DFT results

We ran PBE+D3 on neutral interstitial H (H_i) in orthorhombic BiSeBr [Pnma, No. 62] (supercell size: 24 atoms, reference: pure elements) (remark: doubtful: it includes the strain energy of another functional's geometry) and found that its formation enthalpy is 1.3 eV.
When a slab cut parallel to the (111) plane of NiSi2 (ca. 9 Å thick, outermost silicon exchanged for copper) is calculated with DFT (PBE), the WF is 4.2 eV.
We ran DFT (PBE) on β-Sn3N4 [P6_3/m, No. 176] (remark: doubtful: the gap is so narrow that the bands may be inverted) and found that its me* is 0.10 m_e.
We ran DFT (PBE) on the tetragonal ordered Zr0.5Ti0.5Cu(110) surface [P4/mmm, No. 123] (4.4 Å thick film) and found that its average nearest-neighbor distance is 2.555 Å, its film thickness measured between the outermost atomic centers is 2.431 Å and its shortest interatomic distance is 2.497 Å.